formula & method & result \\
\hline
InAs–In0.1875Al0.8125As0.4375Sb0.5625 heterointerface on In0.75Al0.25As(001) & HSE06 + SOC & Ec(second layer) - Ec(first layer) 1.23 eV; Ev(first layer) - Ev(second layer) -0.0377 eV; calculated band gap Eg of the first layer 0.316 eV; calculated band gap Eg of the second layer 1.51 eV \\
I4/mmm Ba3In2O6(001) on I-43m Ca4Al6O13(100) & r²SCAN+rVV10 with HSE06 band edges & Ev(film) - Ev(substrate) 1.54 eV; Ec(film) - Ec(substrate) -1.95 eV \\
GaS(0001)/SiSe2(010) stack & r²SCAN+rVV10 & interfacial work of separation 0.172 J m-2; shortest nearest-neighbor distance across the interface 3.66 Å; interfacial dipole 0.0645 eV \\
Pm-3n W(100) on Pnma Co2Si(100) & r²SCAN+rVV10 & interfacial work of separation 5.77 J m-2; shortest nearest-neighbor distance across the interface 2.35 Å; contact potential difference Φ(film) − Φ(substrate) 0.342 eV \\